DFT results

LDA + Landauer transport run on substitutional Mn (Ni site) at the (110) twin boundary of NiSi in the MnP structure, 1.47 at/nm² of solute (remark: the same calculation in r2SCAN missed its lab check on pure metals' clean boundaries; the functionals differ widely on the added resistance; what a magnetic solute adds depends strongly on the functional; the functionals differ on the solute's moment; may not be converged; its magnetic state is unsure) finished: spin-up RA product = 3.02 fΩ m², specific resistance of the spin-down channel = 3.02 fΩ m²
r²SCAN + Landauer transport run on the bcc Mo(110) / 9 atomic planes of O-terminated monoclinic MoO2(010) / bcc W(110) junction, listed from the bottom up, matched at 12:3:12 surface cells, strained by up to 3.8%, each crystal's close-packed rows turned from the last one's by 12° then 12° (remark: this method missed its lab check on sharp joins of pure metals; an idealized interface; a layer is distorted or partly rebuilt; a lower structure may exist) finished: spin-up RA product = 10.1 fΩ m², specific resistance of the spin-down channel = 9.25 fΩ m²
LDA + Landauer transport run on the fcc Rh(111) / 3.6 O atoms per nm² / fcc Rh(111) junction, listed from the bottom up, close-packed rows parallel, the two leads aligned (remark: the same calculation in r2SCAN missed its lab check on sharp joins of pure metals; an idealized interface; its magnetic state is unsure) finished: spin-up RA product = 0.361 fΩ m², specific resistance of the spin-down channel = 0.361 fΩ m²
PBEsol + Landauer transport run on fcc Ir(111) / L10 TiAl(101) junction, from bottom to top, 4:2 cell coincidence, strain no more than 2.5%, close-packed rows aligned (remark: the same calculation in r2SCAN missed its lab check on sharp joins of pure metals; an idealized interface; its magnetic state is unsure) finished: spin-up RA product = 2.25 fΩ m², specific resistance of the spin-down channel = 2.25 fΩ m²
LDA + Landauer transport run on cobalt on the Si sublattice at the Σ11 (113)[1-10] symmetric tilt grain boundary in fluorite CoSi2, 1.07 at/nm² of solute (remark: the same calculation in r2SCAN missed its lab check on pure metals' clean boundaries; what a magnetic solute adds depends strongly on the functional; the functionals differ on the solute's moment; may not be converged; its magnetic state is unsure) finished: spin-up RA product = 3.23 fΩ m², specific resistance of the spin-down channel = 3.23 fΩ m²
LDA + Landauer transport run on Mn at the symmetric tilt GB in hcp Ru with boundary plane (11-21) and tilt axis [1-100], substitutional solute on the Ru site, 2.39 atoms nm⁻² (remark: the same calculation in r2SCAN missed its lab check on pure metals' clean boundaries; the functionals differ widely on the added resistance; what a magnetic solute adds depends strongly on the functional; may not be converged) finished: spin-up RA product = 0.842 fΩ m², specific resistance of the spin-down channel = 0.892 fΩ m²
LDA + Landauer transport run on Σ7 (21-30)[0001] symmetric tilt grain boundary in hcp Ti (remark: the same calculation in r2SCAN missed its lab check; a lower structure may exist; may depend on the cell's size; its magnetic state is unsure) finished: spin-up RA product = 4.44 fΩ m², specific resistance of the spin-down channel = 4.44 fΩ m²
PBEsol + Landauer transport run on Σ3 (111)[1-10] symmetric tilt grain boundary of CsCl-structured RuAl with substitutional Mn on Al sites, 1.62 at/nm² of solute (remark: the same calculation in r2SCAN missed its lab check on pure metals' clean boundaries; the solute hardly binds there; the solute's site lies off the boundary plane; what a magnetic solute adds depends strongly on the functional; may not be converged) finished: spin-up RA product = 3.24 fΩ m², specific resistance of the spin-down channel = 3.01 fΩ m²